Computed values

compound & system & theory & mean length of the Pb atom's bonds to the host (in the top atomic layer) [Å] & mean length of the Pb atom's bonds to the host (in the second atomic layer) [Å] & mean length of the Pb atom's bonds to the host (in the third atomic layer) [Å] & mean length of the Pb atom's bonds to the host (in the fourth atomic layer) [Å] & mean length of the Pb atom's bonds to the host (in the sixth atomic layer) [Å] \\
\hline
H-covered Ge(110) & neutral Pb atom on Ge's site, 1.36 nm² cell & r²SCAN+rVV10 & 2.66 & 2.66 & 2.63 & 2.63 & 2.63 \\